HgB2O3F2 in C2 by r2SCAN+rVV10 => formation energy per atom -2.3 eV atom⁻¹
Eu2Si4N7 in F-43m by PBE => D_calc 5.33 g/cm^3, energy relative to competing phases 106 meV atom⁻¹, cohesive energy 5.56 eV atom⁻¹, electronic density of states at the Fermi level N(EF) 0.90 per eV per atom